First-principles data

| crystal | space group | case | theory | result |
|---|---|---|---|---|
| BiGaO2S | P4mm | - | r2SCAN meta-GGA | atomic volume 16 Å^3/atom |
| Zn2Hg4Se5Te | P3m1 | +3% biaxial strain in the (10-10) plane | HISS | E(ε) − E(0) 13.60 meV/atom; average in-plane stress (tensile positive) 2.410 GPa |
| Hf4N4AtBr3 | Fmm2 | - | rVV10 | atomic volume 23 Å^3/atom |
| MgScAu2 | Fm-3m | - | r2SCAN meta-GGA | E_f -0.8 eV/atom |